According to r2SCAN-D4//PBE0-D3(BJ), the gas-phase reaction Ba(OEt)2 → BaH(OEt) + MeCHO (remark: not checked against measurements) has a ΔrH(298 K) of 232.3 kJ/mol.
At the PW6B95-D3(BJ)//ωB97X-D3(BJ) level, the gas-phase insertion GeCl4 + SiCl2 → GeCl3SiCl3 shows a reaction enthalpy ΔHr (298 K) of -183.9 kJ/mol.
According to r2SCAN-D4//PBE0-D3(BJ), the gas-phase reaction GaI3 + H2S → GaI2(SH) + HI (remark: not checked against measurements) has a ΔrH(298 K) of 33.0 kJ/mol.
At the PBE0-D3(BJ)//ωB97X-D3(BJ) level, the bimolecular gas-phase exchange MoI4 + SiH2Cl2 → MoClI3 + SiH2ClI (remark: not checked against measurements) shows a reaction enthalpy ΔHr (298 K) of 23.8 kJ/mol.
According to r2SCAN-D4//PBE0-D3(BJ), the gas-phase reaction POCl3 + NH3 → POCl2(NH2) + HCl (remark: not checked against measurements) has a ΔrH(298 K) of -21.4 kJ/mol.
According to PBE0-D3(BJ)//ωB97X-D3(BJ), the gas-phase reaction MoCl5 + SiH3OSiOSiH3 → Mo(SiCl(OSiH3)2)Cl4 (second reactant: a molecular model of a twofold Si, which is a silylene; surface modeled: silica) (remark: not checked against measurements; the new group bends back onto the metal, which a surface may not allow) has a reaction enthalpy ΔHr (298 K) of -229.3 kJ/mol.
At the ωB97M-V//PBE0-D3(BJ) level, the gas-phase reaction Te(OMe)2 + H2O → Te(OH)(OMe) + MeOH (remark: not checked against measurements) shows a ΔrH(298 K) of 8.1 kJ/mol, a reaction Gibbs free energy at 298 K and 1 bar of 2 kJ/mol, a reaction Gibbs free energy at 500 K and 1 bar of -3 kJ/mol and a reaction Gibbs free energy at 700 K and 1 bar of -7 kJ/mol.
According to ωB97M-V//PBE0-D3(BJ), the gas-phase reaction IrH(CO)4 → Ir(CO)4 + H (remark: not checked against measurements) has a heat of reaction, ΔH, at 298 K of 313.1 kJ/mol.
At the optB88-vdW//PBE0-D3(BJ) level, the gas-phase reaction WCl4 → WCl3 + Cl shows a heat of reaction, ΔH, at 298 K of 382.9 kJ/mol.
According to PBE0-D3(BJ), the gas-phase reaction GaCl2(NHiPr) → GaHCl2 + HN=CMe2 (remark: not checked against measurements) has a ΔrH(298 K) of 120.8 kJ/mol and a reaction entropy at 298 K and 1 bar of 171 J/(mol K).
At the r2SCAN-D4//PBE0-D3(BJ) level, the gas-phase reaction P(OiPr)3 → P(OH)(OiPr)2 + propene (remark: not checked against measurements) shows a ΔrH(298 K) of 70.9 kJ/mol.
According to PBE0-D3(BJ), the gas-phase reaction Ge(OtBu)2 → Ge(OH)(OtBu) + Me2C=CH2 (remark: not checked against measurements) has a ΔrH(298 K) of 59.7 kJ/mol and a reaction entropy at 298 K and 1 bar of 187 J/(mol K).